* substitutional S on Al sites at the Σ5 (310)[001] STGB in L1₂ Al₃Sc, 0.95 solute atoms/nm²: r2SCAN meta-GGA shortest S-Al distance 2.29 Å, shortest S-Sc distance 2.58 Å, expansion normal to the boundary, relative to the clean one 0.05 Å
* AlNi (Pm3̄m, no. 221), S trapped at a vacancy of Ni, S coordinated by 8 Al and 6 Ni: r2SCAN meta-GGA shortest S-Al distance 2.54 Å, shortest S-Ni distance 2.94 Å, distance of S from the nearest ideal Ni site (a vacated one) 0.00 Å